Computed values

At the r2SCAN+rVV10 level, Mg4Zn2As2Te3 in P63/mmc shows a ρ of 5.08 g/cc and an E_coh of 2.94 eV per atom. According to DFT (r2SCAN), Ta9O21(AsO4) in I-4 has a calculated direct band gap of 3.39 eV.